First-principles data

GaMg$_2$AsN$_4$ in Pmn2$_1$, orthorhombic (temperature: 500) was studied in Boltzmann equation in the hybrid HSE06, where its mean phonon thermal conductivity at 500 K from Boltzmann transport with the HSE06 hybrid functional equals 31.87 W m⁻¹ K⁻¹, its min. principal κ$_L$ (500 K, BTE, HSE06) equals 24.15 W m⁻¹ K⁻¹, its lattice thermal conductivity anisotropy ratio κ$_{max}$/κ$_{min}$ at 500 K (BTE, HSE06) equals 1.50, its phonon ⟨Γ/ω⟩ at 500 K (HSE06, BTE) equals 0.97 % and its off-diagonal share of the lattice thermal conductivity at 500 K in an HSE06 BTE calculation equals 1.13 %.